Computed values

Formula	System	Theory	Remark	Result
amorphous ternary oxide containing gallium and zinc in a mole ratio of 1 to 2	O atom (neighbours Zn at 1.80 Å (which has 3 O), Ga at 1.89 Å (4 O), Zn at 1.99 Å (5 O), Zn at 2.16 Å (4 O); 3.59 Å from the defect) at an O vacancy (charge +2; the missing O was bonded to 1 Ga and 3 Zn; nearest metals Zn at 2.5 Å, Zn at 2.7 Å, Zn at 2.8 Å, Zn at 2.9 Å and Ga at 3.0 Å), smeared by 1 eV, energy axis anchored to the peak position measured for ZnO	r²SCAN with half a core hole	such values missed their lab check; a learned potential made the glass; includes a lasting rearrangement of the glass	photon energy at which the O K-edge absorption cross section first reaches 0.25 Mb 532.12 eV; center of mass of the O K-edge XAS spectrum between 528 and 548 eV 539.32 eV; position of the 1st of 3 absorption peaks at the O K edge 537.5 eV; absorption peak position E$_{peak}$ at the O K edge (peak 2 of 3) 538.9 eV; oxygen K-edge NEXAFS peak position (3rd peak out of 3) 546.9 eV
amorphous In-Ga-Zn oxide (In:Ga:Zn = 1:3:2)	O atom (neighbours Ga at 1.83 Å (which has 4 O), Zn at 2.03 Å (5 O), In at 2.14 Å (5 O)), defect-free, quenched sample 6, 1 eV broadening, energy scale calibrated to ZnO's measured peak	r²SCAN with a full core hole	such values missed their lab check; a learned potential made the glass	photon energy at which the O K-edge absorption cross section first reaches 0.25 Mb 531.50 eV; center of mass of the O K-edge XAS spectrum between 528 and 548 eV 538.27 eV; position of the 1st of 3 absorption peaks at the O K edge 533.5 eV; absorption peak position E$_{peak}$ at the O K edge (peak 2 of 3) 536.7 eV; oxygen K-edge NEXAFS peak position (3rd peak out of 3) 541.1 eV
amorphous ternary oxide containing gallium and zinc in a mole ratio of 2 to 1	O atom (neighbours Ga at 1.89 Å (which has 4 O), Ga at 1.90 Å (4 O), Ga at 2.00 Å (5 O)), no defects, quench #7, broadening = 1 eV, energy calibrated to expt. ZnO peak	LAK with a full core hole on r²SCAN geometries	such values missed their lab check; a learned potential made the glass	photon energy at which the O K-edge absorption cross section first reaches 0.25 Mb 532.70 eV; center of mass of the O K-edge XAS spectrum between 528 and 548 eV 538.47 eV; position of the 1st of 3 absorption peaks at the O K edge 534.0 eV; absorption peak position E$_{peak}$ at the O K edge (peak 2 of 3) 537.1 eV; oxygen K-edge NEXAFS peak position (3rd peak out of 3) 540.2 eV
amorphous Ga-Zn oxide (Ga:Zn = 1:5)	O atom (neighbours Ga at 1.77 Å (which has 3 O), Zn at 1.96 Å (4 O), Zn at 2.02 Å (4 O); 1.86 Å from the defect) at an O vacancy (charge +2; the missing O was bonded to 1 Ga and 2 Zn; nearest metals Zn at 2.0 Å, Ga at 2.0 Å, Zn at 2.5 Å, Zn at 3.2 Å and Ga at 3.2 Å), 1 eV broadening, energy scale calibrated to ZnO's measured peak	LAK with a full core hole on r²SCAN geometries	such values missed their lab check; a learned potential made the glass	photon energy at which the O K-edge absorption cross section first reaches 0.25 Mb 530.74 eV; center of mass of the O K-edge XAS spectrum between 528 and 548 eV 538.57 eV; position of the 1st of 5 absorption peaks at the O K edge 532.2 eV; absorption peak position E$_{peak}$ at the O K edge (peak 2 of 5) 534.3 eV; oxygen K-edge NEXAFS peak position (3rd peak out of 5) 537.3 eV; O K-edge XAS peak position (4th of 5 peaks) 543.0 eV
amorphous In-Ga-Zn-O (In:Ga:Zn = 2:1:3)	O atom (neighbours Zn at 1.93 Å (which has 4 O), Zn at 1.95 Å (4 O), Zn at 2.00 Å (4 O), In at 2.22 Å (5 O)), no defects, quench #5, broadening = 1 eV, energy calibrated to expt. ZnO peak	r²SCAN with half a core hole	such values missed their lab check; a learned potential made the glass	photon energy at which the O K-edge absorption cross section first reaches 0.25 Mb 531.65 eV; center of mass of the O K-edge XAS spectrum between 528 and 548 eV 538.88 eV; position of the 1st of 3 absorption peaks at the O K edge 534.7 eV; absorption peak position E$_{peak}$ at the O K edge (peak 2 of 3) 538.1 eV; oxygen K-edge NEXAFS peak position (3rd peak out of 3) 541.6 eV
amorphous ternary oxide containing indium and gallium in a mole ratio of 1 to 5	O atom (neighbours Ga at 1.81 Å (which has 4 O), Ga at 1.84 Å (4 O), Ga at 2.04 Å (3 O); 2.94 Å from the defect) at an O vacancy (charge 0; the missing O was bonded to 4 Ga; nearest metals Ga at 1.5 Å, Ga at 2.0 Å, Ga at 2.3 Å, Ga at 2.4 Å and Ga at 3.3 Å), smeared by 1 eV, energy axis anchored to the peak position measured for ZnO	r²SCAN with a full core hole	such values missed their lab check; a learned potential made the glass	photon energy at which the O K-edge absorption cross section first reaches 0.25 Mb 532.21 eV; center of mass of the O K-edge XAS spectrum between 528 and 548 eV 538.70 eV; position of the 1st of 3 absorption peaks at the O K edge 535.4 eV; absorption peak position E$_{peak}$ at the O K edge (peak 2 of 3) 538.8 eV; oxygen K-edge NEXAFS peak position (3rd peak out of 3) 546.4 eV
low-density a-InGaZnO$_{4}$ model with ρ = 5.24 g·cm⁻³	mean spectrum of 64 random O atoms, no defects present, broadening width 1 eV, energy scale anchored to the peak measured in ZnO	LAK with a full core hole on r²SCAN geometries	such values missed their lab check; a learned potential made the glass	photon energy at which the O K-edge absorption cross section first reaches 0.25 Mb 531.92 eV; center of mass of the O K-edge XAS spectrum between 528 and 548 eV 538.48 eV; O K-edge absorption peak energy (single peak) 534.3 eV
amorphous ternary oxide containing indium and gallium in a mole ratio of 1 to 2	O atom (neighbours Ga at 1.92 Å (which has 5 O), In at 2.13 Å (6 O), In at 2.14 Å (6 O), In at 2.38 Å (6 O)), no defects, quench #3, broadening = 1 eV, energy calibrated to expt. ZnO peak	r²SCAN with a full core hole	such values missed their lab check; a learned potential made the glass	photon energy at which the O K-edge absorption cross section first reaches 0.25 Mb 531.92 eV; center of mass of the O K-edge XAS spectrum between 528 and 548 eV 538.69 eV; position of the 1st of 4 absorption peaks at the O K edge 533.8 eV; absorption peak position E$_{peak}$ at the O K edge (peak 2 of 4) 536.3 eV; oxygen K-edge NEXAFS peak position (3rd peak out of 4) 539.7 eV; O K-edge XAS peak position (4th of 4 peaks) 544.1 eV
amorphous In-Ga oxide (In:Ga = 2:1)	O atom (neighbours Ga at 1.92 Å (which has 5 O), In at 2.12 Å (6 O), In at 2.17 Å (5 O)), defect-free, quenched sample 7, 1 eV broadening, energy scale calibrated to ZnO's measured peak	LAK with a full core hole on r²SCAN geometries	such values missed their lab check; a learned potential made the glass	photon energy at which the O K-edge absorption cross section first reaches 0.25 Mb 531.29 eV; center of mass of the O K-edge XAS spectrum between 528 and 548 eV 538.56 eV; position of the 1st of 4 absorption peaks at the O K edge 533.5 eV; absorption peak position E$_{peak}$ at the O K edge (peak 2 of 4) 536.6 eV; oxygen K-edge NEXAFS peak position (3rd peak out of 4) 540.8 eV; O K-edge XAS peak position (4th of 4 peaks) 546.8 eV
amorphous In-Ga-Zn oxide (In:Ga:Zn = 3:2:1)	O atom (neighbours Ga at 1.83 Å (which has 4 O), Zn at 2.13 Å (6 O), In at 2.23 Å (5 O), In at 2.29 Å (6 O)), defect-free, quenched sample 5, 1 eV broadening, energy scale calibrated to ZnO's measured peak	LAK with a full core hole on r²SCAN geometries	such values missed their lab check; a learned potential made the glass	photon energy at which the O K-edge absorption cross section first reaches 0.25 Mb 532.00 eV; center of mass of the O K-edge XAS spectrum between 528 and 548 eV 538.28 eV; position of the 1st of 2 absorption peaks at the O K edge 533.7 eV; absorption peak position E$_{peak}$ at the O K edge (peak 2 of 2) 535.2 eV
amorphous In-Zn oxide (In:Zn = 5:1)	O atom (neighbours Zn at 1.93 Å (which has 4 O), In at 2.07 Å (6 O), In at 2.10 Å (5 O)), defect-free, quenched sample 6, 1 eV broadening, energy scale calibrated to ZnO's measured peak	r²SCAN with half a core hole	such values missed their lab check; a learned potential made the glass	photon energy at which the O K-edge absorption cross section first reaches 0.25 Mb 530.95 eV; center of mass of the O K-edge XAS spectrum between 528 and 548 eV 538.58 eV; position of the 1st of 3 absorption peaks at the O K edge 533.3 eV; absorption peak position E$_{peak}$ at the O K edge (peak 2 of 3) 539.4 eV; oxygen K-edge NEXAFS peak position (3rd peak out of 3) 541.6 eV
amorphous In-Ga oxide (In:Ga = 3:1)	O atom (of a hydroxyl; neighbours Ga at 2.11 Å (which has 6 O), In at 2.27 Å (6 O), In at 2.57 Å (6 O); H at 0.974 Å; 0.97 Å from the defect) at interstitial H (charge +1; as a hydroxyl; nearest metals Ga at 2.4 Å, In at 2.6 Å, In at 2.7 Å, In at 2.8 Å and In at 3.1 Å), 1 eV broadening, energy scale calibrated to ZnO's measured peak	r²SCAN with half a core hole	such values missed their lab check; a learned potential made the glass	photon energy at which the O K-edge absorption cross section first reaches 0.25 Mb 533.45 eV; center of mass of the O K-edge XAS spectrum between 528 and 548 eV 540.08 eV; position of the 1st of 3 absorption peaks at the O K edge 536.8 eV; absorption peak position E$_{peak}$ at the O K edge (peak 2 of 3) 541.5 eV; oxygen K-edge NEXAFS peak position (3rd peak out of 3) 544.7 eV